Computed values

Crystal; Space group; Case; Theory; Remark; Gallium-69 contact hyperfine constant [MHz]; ⁶⁹Ga anisotropic hyperfine parameter b (A∥ = a + 2b) [MHz]
α-GaN; -; Ca_Ga, charge 0, spin 1/2, about Cs symmetry, nucleus: Ga with 4 N at 1.94 to 1.96 Å, 3.4 Å from the atom with the most spin, mean of 2 alike; DD-PBE0 on HSE06 geometries; the isotropic part lacks core polarization; -6.23; 0.41
monoclinic Ga2O3; -; In_Ga–Li_Ga pair, charge -1, spin 1/2, on the Ga site with 4 O at a mean 1.84 Å and the Ga site with 6 O at a mean 2.00 Å, about C1 symmetry, nucleus: Ga with 6 O at 1.92 to 2.07 Å, 1.98 Å from the atom with the most spin; DD-PBE0 on HSE06 geometries; the isotropic part lacks core polarization; -70.8; -0.76
zinc-blende GaAs; F-43m; N on As's site next to interstitial H, charge 0, spin 1/2, about C3v symmetry, nucleus: Ga with 4 As at 2.44 to 2.45 Å, 3.9 Å from the atom with the most spin, mean of 3 alike; PBEsol on HSE06 geometries; the isotropic part lacks core polarization; 124; 4.91